| compound | case | method | remark | Ga-Se distance (Ga with 4 neighbors) [Å] | Ga-S distance (Ga with 4 neighbors) [Å] | In-S distance (In with 6 neighbors) [Å] | In-Se distance (In with 6 neighbors) [Å] |
|---|---|---|---|---|---|---|---|
| an α-In2Se3-type monolayer of GaInS2Se (S-Ga-Se-In-S from the bottom) | relaxed from a polar start, fourfold metal below and sixfold above | r2SCAN+rVV10 | not checked against measurements; another form is lower than the polar one | 2.31 | 2.39 | 2.52 | 2.81 |